Computed values

With r2SCAN+SOC, we obtain for the (11-20) surface of HfZrB4 (P6/mmm) (6.3 Å film) a density of states within about 0.2 eV of the Fermi level of 0.368 states/eV per atom.
With PBEsol, we obtain for a RhCa3Sr(001) slab (P-1) (21.1 Å film) a density of states within about 0.2 eV of the Fermi level of 0.680 states/eV per atom.
With HISS, we obtain for a PtIrGe2(010) slab (P2_1/m) (7.4 Å film) a density of states within about 0.2 eV of the Fermi level of 0.344 states/eV per atom.
With PBEsol, we obtain for the (010) surface of MgLa2Co2 (C2/m) (11.4 Å film) a density of states within about 0.2 eV of the Fermi level of 0.902 states/eV per atom.
With r2SCAN, we obtain for a (110)-oriented film of ZnCuTi4 (about 10 Å thick, with Ni for the outermost Cu) a density of states within about 0.2 eV of the Fermi level of 0.731 states/eV per atom, a spin polarisation near the Fermi level of 4.88 % and a largest spin moment on one atom of 1.165 μB.
With r2SCAN, we obtain for the (10-10) surface of Zr3RuRh2 (P-3m1) (11.9 Å film) a density of states within about 0.2 eV of the Fermi level of 0.744 states/eV per atom.
Calculations on a Pt4Sr2Si3(100) slab (I-4m2) (8.3 Å film) with r2SCAN+D3(BJ)-ATM yield a density of states within about 0.2 eV of the Fermi level of 0.516 states/eV per atom.
With LDA, we obtain for a Cu4BaP2(10-11) slab (R-3m) (6.9 Å film) (remark: doubtful: the cells may differ in a second way, such as a distortion that only some of them made, so their differences needn't come from the stated change) a density of states within about 0.2 eV of the Fermi level of 0.236 states/eV per atom.
With r2SCAN, we obtain for the (100) surface of CaRhAsF (P4/nmm) (10.0 Å film) a density of states within about 0.2 eV of the Fermi level of 0.209 states/eV per atom.
Calculations on a TaTiSb(001) slab (I4/mmm) (21.4 Å film) with vdW-DF-cx yield a density of states within about 0.2 eV of the Fermi level of 0.766 states/eV per atom.
Calculations on AlPt2Y3Mg3 (P-62m) with mBEEF yield a density of states within about 0.2 eV of the Fermi level of 0.666 states/eV per atom.
Calculations on a PtZr2Ge2(100) slab (P4/mbm) (9.8 Å film) with HISS yield a density of states within about 0.2 eV of the Fermi level of 0.369 states/eV per atom.
With SOGGA, we obtain for an Al5CuRh6(010) slab (Cmmm) (12.6 Å film) a density of states within about 0.2 eV of the Fermi level of 0.465 states/eV per atom.
Calculations on Sc3PTe (P2_1/m) with HSE06 yield a density of states within about 0.2 eV of the Fermi level of 0.573 states/eV per atom.
Calculations on a corundum-type V2O3(10-11) slab (7.9 Å film) with PBEsol yield a density of states within about 0.2 eV of the Fermi level of 0.507 states/eV per atom, a spin polarisation near the Fermi level of 21.70 % and a largest spin moment on one atom of 0.384 μB.
With vdW-DF3-opt2, we obtain for a Mo3W5(110) slab (P4/mmm) (11.1 Å film) (remark: doubtful) a density of states within about 0.2 eV of the Fermi level of 0.804 states/eV per atom.